Computed values

compound	system	theory	isotropic component of the boron-11 hyperfine interaction [MHz]	¹¹B anisotropic hyperfine constant b (A∥ = a + 2b) [MHz]	nuclear quadrupole coupling constant of ¹¹B [MHz]	site spin magnetisation (Voronoi-cell integration) [electrons]
h-boron nitride	O substituting for N adjacent to O substituting for N, at the measured lattice, charge -1, spin 1/2, about C1 symmetry, nucleus: B with 1 O at 1.40 Å and 2 N at 1.46 to 1.50 Å, 2.14 Å from the atom with the most spin	DD-PBE0 on HSE06 geometries	4.88	6.80	3.34	0.110